According to r²SCAN, triclinic sodium uranium molybdenum oxide Na6UMo4O18 in P-1 has an average volume of sodium atoms by Bader partitioning of 9.0 Å^3, an average volume of uranium atoms by Bader partitioning of 14.2 Å^3, an average volume of molybdenum atoms by Bader partitioning of 11.0 Å^3 and an average volume of oxygen atoms by Bader partitioning of 17.7 Å^3.
At the r²SCAN level, hexagonal Mg-Ag compound Mg4Ag5 in P63/mcm shows an average volume of magnesium atoms by Bader partitioning of 6.4 Å^3 and an average volume of silver atoms by Bader partitioning of 27.5 Å^3.
According to r²SCAN, Ag2RuF8 in C2/m has an average volume of silver atoms by Bader partitioning of 17.6 Å^3, an average volume of ruthenium atoms by Bader partitioning of 9.4 Å^3 and an average volume of fluorine atoms by Bader partitioning of 14.7 Å^3.
At the r²SCAN level, CaAg8Bi3 in P3m1 shows an average volume of calcium atoms by Bader partitioning of 14.4 Å^3, an average volume of silver atoms by Bader partitioning of 20.0 Å^3 and an average volume of bismuth atoms by Bader partitioning of 28.7 Å^3.
At the r²SCAN level, Nb2RhPt in I4/mmm shows an average volume of niobium atoms by Bader partitioning of 13.4 Å^3, an average volume of rhodium atoms by Bader partitioning of 17.1 Å^3 and an average volume of platinum atoms by Bader partitioning of 19.7 Å^3.
At the r²SCAN level, monoclinic La-Co-Rh-Ir compound La8CoRh2Ir in P2/m shows an average volume of lanthanum atoms by Bader partitioning of 31.3 Å^3, an average volume of cobalt atoms by Bader partitioning of 29.4 Å^3, an average volume of rhodium atoms by Bader partitioning of 36.0 Å^3 and an average volume of iridium atoms by Bader partitioning of 39.2 Å^3.
According to r²SCAN, orthorhombic AuGeS in Pmn21 has an average volume of gold atoms by Bader partitioning of 21.6 Å^3, an average volume of germanium atoms by Bader partitioning of 16.7 Å^3 and an average volume of sulfur atoms by Bader partitioning of 22.4 Å^3.
At the r²SCAN level, BaSr5Ag in P21/m shows an average volume of barium atoms by Bader partitioning of 56.4 Å^3, an average volume of strontium atoms by Bader partitioning of 45.8 Å^3 and an average volume of silver atoms by Bader partitioning of 60.4 Å^3.
According to r²SCAN, monoclinic FrNH2 in P21/m has an average volume of francium atoms by Bader partitioning of 43.7 Å^3, an average volume of nitrogen atoms by Bader partitioning of 22.1 Å^3 and an average volume of hydrogen atoms by Bader partitioning of 5.4 Å^3.
At the r²SCAN level, cubic Laves phase CaPt2 shows an average volume of calcium atoms by Bader partitioning of 12.8 Å^3 and an average volume of platinum atoms by Bader partitioning of 21.6 Å^3.
At the r2SCAN+rVV10 level, RbKFe2Se4 in C2 shows an average volume of rubidium atoms by Bader partitioning of 27.7 Å^3, an average volume of potassium atoms by Bader partitioning of 22.7 Å^3, an average volume of iron atoms by Bader partitioning of 12.8 Å^3 and an average volume of selenium atoms by Bader partitioning of 37.1 Å^3.
At the r2SCAN+rVV10 level, RbNaHfTe3 in C2/c shows an average volume of rubidium atoms by Bader partitioning of 31.4 Å^3, an average volume of sodium atoms by Bader partitioning of 10.5 Å^3, an average volume of hafnium atoms by Bader partitioning of 16.7 Å^3 and an average volume of tellurium atoms by Bader partitioning of 53.8 Å^3.
According to r²SCAN, cubic nickel rhodium boride NiRhB in F-43m has an average volume of nickel atoms by Bader partitioning of 10.1 Å^3, an average volume of rhodium atoms by Bader partitioning of 14.7 Å^3 and an average volume of boron atoms by Bader partitioning of 7.0 Å^3.
At the r2SCAN+U level, monoclinic V(CO3)2 in C2/c shows an average volume of vanadium atoms by Bader partitioning of 6.9 Å^3, an average volume of carbon atoms by Bader partitioning of 3.1 Å^3 and an average volume of oxygen atoms by Bader partitioning of 14.9 Å^3.
At the r²SCAN level, tetragonal Na-Sr-Tl compound Na2Sr2Tl in I4/mmm shows an average volume of sodium atoms by Bader partitioning of 30.9 Å^3, an average volume of strontium atoms by Bader partitioning of 31.3 Å^3 and an average volume of thallium atoms by Bader partitioning of 72.6 Å^3.
According to r²SCAN, tetragonal Hf-Pt compound Hf3Pt5 in P4/mmm has an average volume of hafnium atoms by Bader partitioning of 12.1 Å^3 and an average volume of platinum atoms by Bader partitioning of 20.6 Å^3.
According to r2SCAN+rVV10, Cs3Hf2P5S18 in Cc has an average volume of cesium atoms by Bader partitioning of 39.4 Å^3, an average volume of hafnium atoms by Bader partitioning of 12.2 Å^3, an average volume of phosphorus atoms by Bader partitioning of 10.0 Å^3 and an average volume of sulfur atoms by Bader partitioning of 31.3 Å^3.
At the r²SCAN level, tetragonal Ac-Cu-Ga compound AcCuGa6 in P4/mmm shows an average volume of actinium atoms by Bader partitioning of 25.4 Å^3, an average volume of copper atoms by Bader partitioning of 15.1 Å^3 and an average volume of gallium atoms by Bader partitioning of 18.9 Å^3.
At the r2SCAN+rVV10 level, triclinic C14H24AuKN2O6S2 in P-1 shows an average volume of sulfur atoms by Bader partitioning of 26.6 Å^3.
According to r²SCAN, tetragonal Ba-Ca-Zn compound BaCa2Zn3 in P4/mmm has an average volume of barium atoms by Bader partitioning of 30.2 Å^3, an average volume of calcium atoms by Bader partitioning of 15.6 Å^3 and an average volume of zinc atoms by Bader partitioning of 33.8 Å^3.
According to r2SCAN+rVV10, cubic Cs2NaGdAt6 in Fm-3m has an average volume of cesium atoms by Bader partitioning of 46.1 Å^3, an average volume of sodium atoms by Bader partitioning of 9.5 Å^3, an average volume of gadolinium atoms by Bader partitioning of 18.6 Å^3 and an average volume of astatine atoms by Bader partitioning of 60.3 Å^3.
According to r2SCAN+rVV10, orthorhombic Ca4SbNTe in Cmcm has an average volume of calcium atoms by Bader partitioning of 14.3 Å^3, an average volume of antimony atoms by Bader partitioning of 53.8 Å^3, an average volume of nitrogen atoms by Bader partitioning of 19.0 Å^3 and an average volume of tellurium atoms by Bader partitioning of 50.0 Å^3.
At the r2SCAN+rVV10 level, C8H11N5O3 in P-1 shows an average volume of carbon atoms by Bader partitioning of 7.0 Å^3, an average volume of hydrogen atoms by Bader partitioning of 4.9 Å^3, an average volume of oxygen atoms by Bader partitioning of 17.1 Å^3 and an average volume of nitrogen atoms by Bader partitioning of 13.6 Å^3.
At the r2SCAN+U level, CsEuMnO3 in Cmcm shows an average volume of cesium atoms by Bader partitioning of 36.0 Å^3, an average volume of europium atoms by Bader partitioning of 16.3 Å^3, an average volume of manganese atoms by Bader partitioning of 11.6 Å^3 and an average volume of oxygen atoms by Bader partitioning of 17.8 Å^3.